formula, symmetry, system, method, remark, result
MgBe2H6, P21/c, -, r2SCAN, the crystal is unstable, decomposition energy per H2 released 0.07 eV per molecule
Co2FeOsO6, R3, -, r2SCAN+U, -, computed E_gap 0.91 eV
NdZr3Ta2, Cmcm, -, r2SCAN, -, enthalpy of formation 0.07 eV atom⁻¹
YMgCo2, P2/m, -, r2SCAN, -, enthalpy of formation -0.10 eV atom⁻¹
Ca4Y2Mn3Al9(10-11) slab, P-3m1, -, r2SCAN, -, surface energy per unit area 1.17 J m⁻²
Sc2GaN3, P63mc, -, r2SCAN, -, density 4.78 g/cc; energy above the lowest-energy combination of other phases 161 meV per atom; cohesive energy (E_coh) 5.72 eV atom⁻¹
BaY2Bi2O, P4/mmm, -, r2SCAN+rVV10, -, V/N 29.2 A^3/atom
CoNi5Si3, Amm2, "double counting: fixed, bands: r2scan, kelvin: 600", r2SCAN+DMFT at 600 K with a fixed double counting, -, "magnetic-ion character at the poorer band edge in DMFT, set to 0 if gapless or if a wide band determines the gap 0.00 %"
MnRu2Se5, P21, -, r2SCAN, -, V/N 19.4 A^3/atom
CuPCl, Cmcm, -, r2SCAN+rVV10, -, enthalpy of formation -0.46 eV atom⁻¹
LuAuTe2, R-3m, -, r2SCAN, -, V/N 35.5 A^3/atom
IrV2O6, P321, -, r2SCAN, -, net spin moment 0.11 μB/atom